Cu [Fm-3m], Al-B pair (Al on Cu's site and interstitial B), 108-site supercell, 3.17 Å apart, sharing 3 host neighbours, B beside 6 Cu by r2SCAN meta-GGA => change in the relaxation volume on pairing 0.1 Å³, largest displacement of a host atom 0.17 Å, Bader charge of Al 1.74 e, shortest Al-Cu distance 2.53 Å, displacement of Al off the lattice site 0.04 Å, Bader charge of B -0.26 e